{"formula": "fluorine substituting for oxygen in amorphous InGaZnO₄ with a low density of 5.24 g/cm³", "case": "E_F at the conduction band edge, referenced to half the total energies of F₂ and O₂", "xc": "HSE06 (relaxed in HSE06)", "remark": "a learned potential made the glass; not checked against measurements; some of its traps are shallow in r2SCAN, and may ionise in a larger cell", "standard deviation of the defect formation energy across sites (q = -1) [eV]": 0.37}